DFT results

the gas-phase dissociative ionization e⁻ + ZrMeF → ZrMe⁺ + F + 2 e⁻ / CCSD(T)//ωB97X-D3(BJ) (remark: not checked against measurements; a ground state's spin is unsure) / thermochemical threshold at 0 K 12.90 eV